crystal & symmetry & system & functional & remark & result & measured \\
\hline
W3Mo2Ni & Amm2 & (010) surface, 9.7 Å film & HSE06 & - & average DOS within approximately ±0.2 eV of the Fermi level 0.584 states/eV per atom & - \\
AsP3 & - & selenium on the arsenic site in a sheet, 1-in-12 replacement & HSE12s & doubtful & ionization potential 5.86 eV & - \\
La2YLuO6 & R3 & neutral Lu interstitial, 30-atom cell, from the pure elements & HSE06 & doubtful: it includes the strain energy of another functional's geometry & defect formation enthalpy ΔHf 4.06 eV & - \\
In2O3 & Pbcn & (010) surface plane, 8.3 Å thick & r²SCAN & - & ionization potential 6.52 eV & In2O3 (Ia-3): ionisation energy 8.15 eV \\